First-principles data

Formula; System; Method; Remark; Result
initially clean Al(111) after adsorption of 1.2 N atoms per nm²; reaction 1/2 N2(g) → N(surface), 0.83 nm² cell; r²SCAN+rVV10; "this method missed its lab check; a rebuilt layer, which a real surface needn't reach"; average reaction energy from zero to this coverage -1.41 eV
mixed H/I-terminated Ge(111), made from the one-H-per-top-Ge-atom surface by replacing 4.8 H per nm² with I; reaction H(surface) + HI(g) → I(surface) + H2(g), 1.25 nm² cell; HSE06//r²SCAN+rVV10; r2SCAN+rVV10 missed its lab check on metals; "average reaction energy from zero to this coverage -0.65 eV; average reaction energy from 2.4 per nm² to this coverage -0.50 eV"
initially clean AlN(10-10) with 4.3 nm⁻² of N replaced, each by 3 Cl; reaction N(surface) + 3/2 Cl2(g) → 3 Cl(surface) + 1/2 N2(g), 0.93 nm² cell; HSE06//r²SCAN+rVV10; "not checked against measurements; a rebuilt layer, which a real surface needn't reach"; average reaction energy from zero to this coverage -5.03 eV
initially clean Pt(111) after adsorption of 1.2 Br atoms per nm²; reaction Br(g) → Br(surface), 0.80 nm² cell; rev-vdW-DF2//r²SCAN+rVV10; "r2SCAN+rVV10 missed its lab check; r2SCAN+rVV10's magnetism here may be an artefact"; average reaction energy from zero to this coverage -2.78 eV
initially clean m-ZrO2(-111) after O → 2 Br exchange at 0.8 O sites per nm²; reaction O(surface) + 2 HBr(g) → 2 Br(surface) + H2O(g), 1.33 nm² cell; rev-vdW-DF2//r²SCAN+rVV10; not checked against measurements; average reaction energy from zero to this coverage -2.17 eV
Cl/Si0.5Ge0.5(100)-(2×1) (one Cl per dimer atom) + 3.3 O(ads) per nm²; reaction H2O(g) → O(surface) + H2(g), 1.23 nm² cell; rev-vdW-DF2//r²SCAN+rVV10; "r2SCAN+rVV10 missed its lab check on metals; a rebuilt layer, which a real surface needn't reach; one random arrangement of the alloy"; average reaction energy from zero to this coverage -1.20 eV
initially clean Mo(100) after adsorption of 10.1 Cl atoms per nm²; reaction 1/2 Cl2(g) → Cl(surface), 0.79 nm² cell; RPBE//r²SCAN+rVV10; "r2SCAN+rVV10 missed its lab check; r2SCAN+rVV10's magnetism here may be an artefact"; "average reaction energy from zero to this coverage -2.28 eV; average reaction energy from 7.6 per nm² to this coverage -1.42 eV"
initially bare β-Si3N4(10-10), after adsorbing 4.5 HCl per nm²; reaction HCl(g) → HCl(surface, split or whole), 1.32 nm² cell; HSE06//r²SCAN+rVV10; "not checked against measurements; a rebuilt layer, which a real surface needn't reach"; "average reaction energy from zero to this coverage -3.68 eV; average reaction energy from 3.0 per nm² to this coverage -2.80 eV"
rearranged bare (010)-oriented beta-Ga2O3 surface after adsorbing 10.2 × 10¹⁴ H atoms/cm²; reaction H(g) → H(surface), 1.37 nm² cell; HSE06//r²SCAN+rVV10; "not checked against measurements; a rebuilt layer, which a real surface needn't reach"; average reaction energy from zero to this coverage -2.79 eV
initially bare bixbyite In2O3(111), after replacing 5.1 O per nm² by S; reaction O(surface) + H2S(g) → S(surface) + H2O(g), 1.78 nm² cell; (RPA+rSE)@PBEsol//r²SCAN+rVV10; not checked against measurements; average reaction energy from zero to this coverage -0.72 eV
TiO2(110) (rutile, initially clean) following 1:2 O-to-Cl exchange of 5.2 O/nm²; reaction O(surface) + Cl2(g) → 2 Cl(surface) + 1/2 O2(g), 1.15 nm² cell; HSE06//r²SCAN+rVV10; "not checked against measurements; a rebuilt layer, which a real surface needn't reach; sensitive to the slab's thickness"; average reaction energy from zero to this coverage 0.30 eV
initially bare Cu(111), after adsorbing 4.6 F per nm²; reaction F(g) → F(surface), 0.66 nm² cell; r²SCAN+rVV10; this method missed its lab check; average reaction energy from zero to this coverage -4.04 eV